{"compound": "Zr2GeSiO8", "space_group": "I-4", "system": "O_{i}⁰, 24 atoms per supercell", "method": "DFT (LDA)", "maximum atomic displacement in the host lattice [Å]": 0.531}
{"compound": "IrLaSi3", "space_group": "I4mm", "system": "La_{i}⁰, 25 atoms per supercell", "method": "DFT-PBEsol", "maximum atomic displacement in the host lattice [Å]": 2.269}
{"compound": "SiO2", "space_group": "P1", "system": "H_{i}⁰, 24 atoms per supercell", "method": "DFT-PBE", "maximum atomic displacement in the host lattice [Å]": 0.003}
{"compound": "ZnTe", "space_group": "F-43m", "system": "neutral O interstitial, 32-atom cell", "method": "DFT-PBE", "maximum atomic displacement in the host lattice [Å]": 0.509}
{"compound": "ordered Si1.5Ge0.5C", "space_group": "Pmm2", "system": "V_{Si}⁰ (site 2 of 4), 24 atoms per supercell", "method": "DFT-PBEsol", "maximum atomic displacement in the host lattice [Å]": 0.410}
{"compound": "beta-Si3N4", "system": "H_{i}⁰, 42 atoms per supercell", "method": "DFT-PBE", "maximum atomic displacement in the host lattice [Å]": 0.217}
{"compound": "NbYO4", "space_group": "P2/c", "system": "H_{i}⁰, 24 atoms per supercell", "method": "DFT-PBE", "maximum atomic displacement in the host lattice [Å]": 0.230}
{"compound": "ordered Zr0.5Ti0.5S2", "space_group": "P-3m1", "system": "S_{i}⁰, 24 atoms per supercell", "method": "PBE+D3(BJ)", "maximum atomic displacement in the host lattice [Å]": 0.388}
{"compound": "ordered Hf0.75Ti0.25O2", "space_group": "I-42m", "system": "O_{i}⁰, 24 atoms per supercell", "method": "DFT-PBEsol", "maximum atomic displacement in the host lattice [Å]": 0.796}
{"compound": "α-BeSO4", "system": "Be_{i}⁰, 30 atoms per supercell", "method": "DFT-PBEsol", "maximum atomic displacement in the host lattice [Å]": 1.228}
{"compound": "Sc2O2S", "space_group": "P6_3/mmc", "system": "S_{i}⁰, 30 atoms per supercell", "method": "DFT (r2SCAN)", "maximum atomic displacement in the host lattice [Å]": 0.984}
{"compound": "C-type Y2O3", "system": "Li_{i}⁰, 40 atoms per supercell", "method": "DFT-PBEsol", "maximum atomic displacement in the host lattice [Å]": 0.245}
{"compound": "cubic BSb", "system": "Cu_{i}⁰, 32 atoms per supercell", "method": "DFT-PBEsol", "maximum atomic displacement in the host lattice [Å]": 0.084}
{"compound": "CuAu-ordered Ga2PAs", "space_group": "P-4m2", "system": "neutral P interstitial, 32-atom cell", "method": "DFT (LDA)", "maximum atomic displacement in the host lattice [Å]": 1.087}
{"compound": "cubic InN", "system": "H_{i}⁰, 32 atoms per supercell", "method": "DFT-PBE", "maximum atomic displacement in the host lattice [Å]": 0.276}
{"compound": "CdI2-type HfSe2", "system": "Hf_{i}⁰, 27 atoms per supercell", "method": "PBE+D3(BJ)", "maximum atomic displacement in the host lattice [Å]": 0.083}
{"compound": "NbTiGe4", "space_group": "Amm2", "system": "C_{i}⁰, 30 atoms per supercell", "method": "DFT-PBE", "maximum atomic displacement in the host lattice [Å]": 0.233}
{"compound": "Al3N2P", "space_group": "Imm2", "system": "Li_{i}⁰, 30 atoms per supercell", "method": "DFT-PBE", "maximum atomic displacement in the host lattice [Å]": 0.271}
{"compound": "La2O3", "space_group": "C2/m", "system": "La_{i}⁰, biaxial ε∥ = -2.4% on (10-10), 30 atoms/cell", "method": "DFT (LDA)", "maximum atomic displacement in the host lattice [Å]": 0.229}
{"compound": "B2Al3P4As", "space_group": "R3m", "system": "V_{P}⁰ (site 3 of 4), 40 atoms per supercell", "method": "DFT (r2SCAN)", "maximum atomic displacement in the host lattice [Å]": 0.291}
{"compound": "TiNi2AuZn2", "space_group": "P4mm", "system": "neutral B interstitial, 24-atom cell", "method": "DFT-PBE", "maximum atomic displacement in the host lattice [Å]": 0.374}
{"compound": "La4Sb3", "space_group": "I-43d", "system": "La_{i}⁰, 28 atoms per supercell", "method": "DFT-PBE", "maximum atomic displacement in the host lattice [Å]": 0.317}
{"compound": "InSc2N3", "space_group": "I4/mmm", "system": "O_{i}⁰, 30 atoms per supercell", "method": "DFT-PBE", "maximum atomic displacement in the host lattice [Å]": 0.650}
{"compound": "NiSi3P4", "space_group": "I-42m", "system": "P_{i}⁰, 32 atoms per supercell", "method": "DFT-PBEsol", "maximum atomic displacement in the host lattice [Å]": 0.952}
{"compound": "TaSi5Ge6", "space_group": "P-4m2", "system": "neutral Ta interstitial, 24-atom cell", "method": "DFT-PBEsol", "maximum atomic displacement in the host lattice [Å]": 0.195}
{"compound": "LaYNb2O8", "space_group": "C2", "system": "neutral O vacancy (site 4 of 4), 24-atom cell", "method": "DFT-PBEsol", "maximum atomic displacement in the host lattice [Å]": 0.308}
{"compound": "ordered In0.5Al0.5N", "space_group": "R-3m", "system": "O_{i}⁰, (0001) biaxial strain ε = -0.5% (indexed on the ordered crystal's axes), 28 atoms per cell", "method": "DFT-PBEsol", "maximum atomic displacement in the host lattice [Å]": 0.708}
{"compound": "MoSeTe", "space_group": "P-3m1", "system": "neutral Cu interstitial, 24-atom cell", "method": "rev-vdW-DF2", "maximum atomic displacement in the host lattice [Å]": 0.099}
{"compound": "Ba3SSe2", "space_group": "P-6m2", "system": "Se_{i}⁰, 36 atoms per supercell", "method": "DFT-PBE", "maximum atomic displacement in the host lattice [Å]": 1.317}
{"compound": "ZrNbCN", "space_group": "P4/mmm", "system": "neutral O interstitial, 32-atom cell", "method": "DFT (r2SCAN)", "maximum atomic displacement in the host lattice [Å]": 0.297}
{"compound": "pyrochlore Ti2La2O7", "space_group": "Fd-3m", "system": "Li_{i}⁰, 44 atoms per supercell", "method": "DFT (r2SCAN)", "maximum atomic displacement in the host lattice [Å]": 0.169}
{"compound": "PtNiF6", "space_group": "R-3", "system": "H_{i}⁰, 32 atoms per supercell", "method": "DFT (LDA)", "maximum atomic displacement in the host lattice [Å]": 0.256}